When Mg2Cd3Zn3O8 (P3m1) (+2.4% biaxial strain in the (11-20) plane) is calculated with SevenNet-0 (machine-learned potential), the energy relative to the unstrained structure is 7.649 meV/atom and the avg. in-plane stress (+ = tension) is 3.746 GPa. We ran DFT-r2SCAN on YSc$_2$N$_3$ (P-3m1, trigonal) (+1% uniaxial deformation along [0001]) and found that its energy relative to the unstrained structure is 1.470 meV/atom and its uniaxial tensile stress (negative in compression) is 3.796 GPa. When L12 PdCu$_3$ (Pm-3m, cubic) (biaxially strained by -1% in the (111) plane) is calculated with PET-OMAD-S (machine-learned potential), the energy relative to the unstrained structure is 2.396 meV/atom and the avg. in-plane stress (+ = tension) is -3.198 GPa. We ran SevenNet-0 (machine-learned potential) on monoclinic ZrO$_2$ (P2$_1$/c, monoclinic) (-1% uniaxial deformation along [001]) and found that its energy relative to the unstrained structure is 0.616 meV/atom and its uniaxial tensile stress (negative in compression) is -1.596 GPa.